Simulation summary

crystal, space group, theory, quadrupole coupling size (Hf) [MHz], highest NQR line (Hf) [MHz]
monoclinic HfMnSe4, #10, r2SCAN+rVV10, 342, 66.9